Computed values

## hexagonal LiAlO2 (P63/mmc, hexagonal), under 8 GPa pressure
MS-B86bl results
conduction-band effective mass: 0.50 m0

## high-temperature La2WO6, biaxial ε_∥ = -2.25%, (001) plane
optB88-vdW results
conduction-band effective mass: 1.48 m0

## rhombohedral Ge3SeS5 (R3, rhombohedral)
r2SCAN+D3(BJ) results
conduction-band effective mass: 0.35 m0

## tetragonal CsMg4SbAs2 (P4/mmm, tetragonal), biaxial ε_∥ = +2%, (100) plane
DFT-r2SCAN results
conduction-band effective mass: 0.23 m0

## tetragonal BeAg2F4 (I-42m, tetragonal)
OFR2 results
conduction-band effective mass: 0.55 m0

## monoclinic Rb3KZn2Pb2 (Pm, monoclinic), -2.25% (001) biaxial strain, out-of-plane dimension fixed
GLLB-SC results
conduction-band effective mass: 0.63 m0

## Ca2HFBr2 (P-4m2)
DFT-r2SCAN results
conduction-band effective mass: 0.66 m0

## alpha-SnSe (Pnma, orthorhombic), shear strain of +3.6% between the [100] and [010] directions
LDA (VWN) results
conduction-band effective mass: 0.17 m0

## Ba2In2O5 (C2/m)
SCAN results
conduction-band effective mass: 0.32 m0

## tetragonal ordered Si0.125Ge0.875 (P-4m2, tetragonal), under 6 GPa pressure
DFT (LDA) results
remark: doubtful: the gap is so narrow that the bands may be inverted
conduction-band effective mass: 0.25 m0

## hexagonal ordered PbS0.125Se0.875 (P-6m2, hexagonal)
DFT (LDA) results
conduction-band effective mass: 0.22 m0

## trigonal Hf4SnS9Se (P3m1, trigonal)
rev-vdW-DF2 results
conduction-band effective mass: 0.55 m0

## trigonal La2CCl2 (P-3m1, trigonal)
r2SCAN+D3(BJ) results
conduction-band effective mass: 0.59 m0

## orthorhombic MgSnHfO4 (Imma, orthorhombic)
DFT-r2SCAN results
conduction-band effective mass: 0.60 m0

## GeO2 (I41/amd)
optB88-vdW results
conduction-band effective mass: 0.24 m0

## MgCl2, sheet, biaxial strain ε_∥ = +0.5%
GLLB-SC results
conduction-band effective mass: 0.42 m0

## trigonal Hg2Pb2SSe3 (P3m1, trigonal)
SOGGA11 results
conduction-band effective mass: 0.20 m0

## monoclinic C2H2N6O4 (P21/c, monoclinic), under 2 GPa pressure
rVV10 results
remark: doubtful: two programs disagree under rVV10
conduction-band effective mass: 5.75 m0

## tetragonal Be2CdHgSe4 (I-42m, tetragonal)
DFT-HSE06 results
conduction-band effective mass: 0.16 m0

## hexagonal Li2Ba2SbBi (P-6m2, hexagonal)
WC results
conduction-band effective mass: 0.32 m0

## HAlTeO5 (C2/c)
mBJ results
conduction-band effective mass: 0.67 m0

## monoclinic YCO (C2/m, monoclinic)
PBEsol+SOC results
conduction-band effective mass: 0.78 m0

## Sr2CuGaO3S (P4/nmm), +1.8% shear strain between [001] and [110]
DFT-r2SCAN results
conduction-band effective mass: 0.30 m0

## SnSi2O6 (C222), +2.4% biaxial strain in the (001) plane
DFT-PBEsol results
conduction-band effective mass: 0.62 m0

## Cs2HfF4Cl2 (C2/m)
DFT-r2SCAN results
conduction-band effective mass: 3.29 m0

## orthorhombic PbBrCl (Cmmm, orthorhombic), in the unit cell of CaBrCl
rev-vdW-DF2 results
remark: doubtful
conduction-band effective mass: 0.27 m0

## trigonal CdZn5SSe5 (P3m1, trigonal), -0.8% [11-20] uniaxial strain
DFT-r2SCAN results
conduction-band effective mass: 0.13 m0

## γ-PbGe4O9, +3.6% [100] uniaxial strain
DFT-r2SCAN results
remark: doubtful
conduction-band effective mass: 2.10 m0

## cubic Pb3ZnS4 (P-43m, cubic)
DFT-r2SCAN results
conduction-band effective mass: 0.31 m0

## tetragonal Ba2SeH2 (I4/mmm, tetragonal)
vdW-DF3-opt2 results
conduction-band effective mass: 0.45 m0

## rhombohedral Cd6HgSe7 (R3m, rhombohedral)
DFT-r2SCAN results
conduction-band effective mass: 0.07 m0

## HgZn3SSe3 (Cm), +2.4% biaxial strain in the (001) plane, other dimensions held
DFT-PBEsol results
conduction-band effective mass: 0.05 m0